Calculated properties

## clean TiN(100), surface Ti atom (bonded to 5 N, and to Cl of the adsorbate; 0.1 Å below the adsorbate-free surface's top heavy atom; one of 3 alike) beside reacted SiCl4 (split into Cl3Si (on Ti) and Cl (on Ti)), adsorbed at an areal density of 0.86/nm²
RPBE ΔSCF on r2SCAN+rVV10 geometries results
remark: its lab check passed, but had no case like this; other products may be lower
Ti 2p3/2 BE shift from the substrate signal: 0.20 eV

## pristine (001) facet of C54-type TiSi<sub>2</sub>, surface Ti atom (bonded to 8 Si, and to S of the adsorbate; level with the adsorbate-free surface's top heavy atom) beside intact adsorbed BuSH, adsorbed at an areal density of 0.64/nm²
r2SCAN ΔSCF on r2SCAN+rVV10 geometries results
remark: its lab check passed, but had no case like this; the thin slab distorts; the surface is metastable, as it has a lower form
Ti 2p3/2 BE shift from the substrate signal: 0.51 eV
initial-state part of BE(Ti 2p3/2) − BE(substrate Ti 2p3/2): 0.84 eV
final-state (screening) contribution to the Ti 2p3/2 binding energy shift from the substrate line: -0.33 eV